Simulation summary

* unpassivated germanium (100) in the p(2×2) tilted-dimer structure, surface Ge atom (bonded to 3 Ge, and to Si of the adsorbate; 0.4 Å below the adsorbate-free surface's top heavy atom) beside the adsorbed product of the step SiH3(NiPr2) → SiH3* + NiPr2*, coverage 0.78 × 10¹⁴ cm⁻²: r²SCAN+rVV10 (remark: the product may have lower forms) lower end of the Ge–Ge bond-length range 2.46 Å, longest Ge-Ge bond distance 2.51 Å, Ge–Si(ads) bond length 2.38 Å